Q: What does r²SCAN+rVV10 give for the band of the bend of CH bonded to two C and Hf (mixed with the C-C stretch of CH bonded to two C and Hf; the 3rd highest in wavenumber of 5 such; 2 modes per cell) at the reacting site before the step O-Hf(C5H5)(OH)2* + H2O → O-Hf(OH)3* + CpH (earlier: HfCp(NMe2)3 binds at O-H and loses NMe2 as HNMe2, then H2O replaces the grafted group's NMe2 with OH, releasing HNMe2 (twice)) on (101) surface of α-cristobalite SiO2 with 4.9 Q³ silanols/nm² (1.6 nm² cell) (remark: not checked against measurements)?
A: The infrared intensity per cell for polarization perpendicular to the surface is 6.4 km/mol.